Compound, Symmetry, System, Functional, Theoretical band gap [eV], experiment
ordered GaAs0.6Sb0.4, I-4m2, "(100) facet, 4.1 Å thick film", PBEsol, 0.87, "GaAs0.6Sb0.4 (alloy, F-43m): band gap 0.95 eV (298 K, E0 transition; flash-evaporated films and bulk samples, optical measurement)"
PtZr2Si2Ge, Pmn21, -, r2SCAN, 0.00, -
TaNbC2, R3m, "(11-20) surface, 6.2 Å film", HSE12s+SOC, 0.00, -
BiCu2AgSe4, Fmm2, -, rVV10, 0.00, -
ZrCu3LiSe4, P-43m, -, TM, 1.74, -
InKSe, Cmcm, "(001) facet, 13.0 Å thick film", HSE06, 0.82, -
InPd4Pt2, C2/m, "(100) facet, 8.6 Å thick film", r²SCAN+SOC, 0.00, -
BeCa2N2, I4/mmm, "(100) facet, 5.3 Å thick film", HSE06, 0.00, -
Al2W3Ti3, R32, "(10-10) facet, 8.2 Å thick film", HSEsol, 0.00, -
Cu2Au8Mn, -, "(110)-oriented slab, film thickness ~8 Å, plane indexed on the ordered lattice, Hg replacing the outermost Au atoms", PBEsol, 0.00, -
K2HF, R-3m, "(10-10) facet, 6.7 Å thick film", HSE06, 2.14, -
IrMn2N, P-6m2, -, HSE06, 0.00, -
CdInSbS, R3m, -, r²SCAN+SOC, 0.00, -
Zr6CN3, C2, -, r2SCAN, 0.00, -
Sn2Cu, Fm-3m, "(111) facet, 7.4 Å thick film", LDA, 0.00, -
Ga2YLa, P4/mmm, "(110) facet, 20.5 Å thick film", HSE06, 0.00, -
SnCuSbSe3, P21/m, -, HSE06, 0.69, -
VP (vanadium phosphide), I41md, -, HSE06, 0.00, -
ordered MoS1.5Te0.5, Pmc21, "2D form, 1L", HSE06, 1.90, -
Ag3YLa2Mg3, Amm2, -, WC, 0.00, -
InRh2Ba, P63/mmc, -, HISS, 0.00, -
NbS2, R3m, "sheet, 1 layer", HISS, 0.00, "bulk NbS2 (2H, P63/mmc): band gap 0 eV (a metal, no gap)"
GaIn6AsP2Sb4, Cm, -, HSE06, 0.26, -
Pt2RhTi3, P4/mmm, "(110) facet, 8.0 Å thick film", PBEsol, 0.00, -
ordered W0.5Mo0.5Ge2, Cmmm, "(010) facet, 4.1 Å thick film", HSE06, 0.00, -
LaSeO3F, P21/m, "(001) surface, 6.7 Å film", HISS, 6.39, -
Ru2Co5, -, "(0001) film, about 14 Å thick ({111} on the underlying cubic axes)", HSE06, 0.00, -
AlLuH6, Fm-3m, -, DD-r²SCANH, 4.93, -
Cu11ZnCa2Ge4, I4/mmm, -, r2SCAN, 0.00, -
RuWGe2, Fm-3m, "(110) facet, 8.6 Å thick film", HSE06, 0.00, -
Bi4P3Se, Pm, -, HSE06, 0.00, -
SrBaLi2Sb2, P-3m1, "(11-20) facet, 7.2 Å thick film", r²SCAN+D3(BJ)-ATM, 1.07, -